First-principles data

1. SiMe3Cl adsorbed on hydroxylated β-Ga2O3(010), with 5.8 terminal OH and 5.8 bridging OH per nm², coverage 0.73 per nm², intact: HSE06-D3//r2SCAN+rVV10 (remark: not checked against measurements; at best metastable, as a reacted form is lower in r2SCAN+rVV10) electronic adsorption energy ΔE_ads, exothermic negative -0.71 eV
2. CaF2 (space group Fm-3m), O on F's site, in its lowest form at each charge: HSE (remark: the supercell may bias an open shell's anisotropy; not checked against measurements) biaxial strain coefficient of the defect formation energy ((001) plane, tensile positive), lowest value over all orientations, charge state 0 -60 meV/%, maximum dE_f/dε over defect orientations for biaxial tensile strain in the (001) plane, charge state 0 3 meV/%, minimum ∂E_form/∂ε over orientations, uniaxial tension along [110] with lateral relaxation, charge state 0 -16 meV/%, highest slope of formation energy vs. tensile strain among defect orientations, uniaxial stress along [110], charge 0 1 meV/%
3. otherwise clean Ge(001)-2×1, reaction Cl* + H* → HCl(g) (recombinative desorption) at the two atoms of one dimer (Ge-Cl and Sn-H), 2.56 nm² cell: transition-state theory on r2SCAN+rVV10 (remark: this method missed its lab check on barriers; the products lie above the transition state) log10[k(300 °C)/s⁻¹] 0.9, log10[k(400 °C)/s⁻¹] 2.7, log10[k(500 °C)/s⁻¹] 4.0
4. gas-phase DEA channel Mg(allyl) + e⁻ → allyl⁻ + Mg: B2GP-PLYP-D3(BJ)//ωB97X-D3(BJ) (remark: not checked against measurements) thermodynamic energy threshold E_thr at 0 K 0.12 eV
5. interstitial O2 in a-InGaZnO with In:Ga:Zn = 3:1:1, void-adjacent site where it sits as triplet O2 in charge state 0, neither O bonded to a metal: HISS (remark: a learned potential made the glass; not checked against measurements, and a related check on crystals missed; one site in one model) (0/2-) charge transition level below the CBM 0.94 eV, (0/-) charge transition level below the CBM 1.29 eV, (-/2-) charge transition level below the CBM 0.59 eV
6. H2O impurity (one molecule, intact or as two OH) in amorphous 2:1:3 In-Ga-Zn oxide, at a site beside a void where it rests at charge 0 as two hydroxyls, with O bonded to Zn at 2.16 Å, In at 2.19 Å, Zn at 2.29 Å, and O bonded to Zn at 2.02 Å, Zn at 2.16 Å, In at 2.16 Å: HSE (remark: a learned potential made the glass; not checked against measurements, and a related check on crystals missed; one site in one model) ΔE(molecule → 2 OH) -1.23 eV
7. Ir on Nb's site in amorphous NbN, mean over sites: r²SCAN (remark: not checked against measurements; a learned potential made the glass; some hops differ from the host atom's; some hops end in hardly any well; some hops don't start from their lowest state; sites were chosen for an easy hop of the host's atom) activation energy of the vacancy hop relative to that of Nb itself (difference in barriers minus vacancy binding) 0.09 eV
8. polar orthorhombic (Pca21) Hf0.5Zr0.5O2 with Ba on 3.12% of the cation sites and compensating vacancies on 1.56% of the O sites, (001) film at +1% biaxial strain, one quasi-random Zr16Hf15BaO63 cell, single domain, axis 1 the long one and 3 along the polarization as counted from fluorite: r²SCAN (remark: not checked against measurements) piezoelectric stress constant e33 -1.71 C/m², piezoelectric stress constant e31 -2.63 C/m², piezoelectric stress constant e32 -1.98 C/m², piezoelectric stress constant e15 -0.50 C/m², piezoelectric stress constant e24 0.49 C/m²